HSE06 predicts that ordered Sn$_{0.25}$Si$_{0.25}$Ge$_{0.5}$ (No. 156) (remark: doubtful: the step to a band edge, which was taken from another method's bands, may not hold here) has a calculated gap between filled and empty levels of 0.000 eV.

HSE06 predicts that In substituting for Sn in a sheet of SnAsSe3 (1 in 6) (remark: doubtful: the step to a band edge, which was taken from another method's bands, may not hold here) has a calculated gap between filled and empty levels of 0.000 eV.

PBE+D3(BJ) predicts that In4PAs3 (Amm2) has a calculated gap between filled and empty levels of 0.000 eV.

PBE0 gives a substitutional Bi impurity at the Te site ($\mathrm{Bi_{Te}}$) (site 2 of 3) in Be$_{2}$Zn$_{3}$Se$_{2}$Te$_{3}$ (No. 8) (substitution level 1/9) a calculated gap between filled and empty levels of 0.000 eV.